DFT results

formula; space group; system; theory; result
Sc3NiAu2; P-3m1, trigonal; -; r2SCAN; ΔEf -0.72 eV/atom
HfNi4P2; P4_2/mnm, tetragonal; (001)-oriented surface, film 8.8 angstroms in thickness; vdW-DF3-opt1; vacuum work function 4.78 eV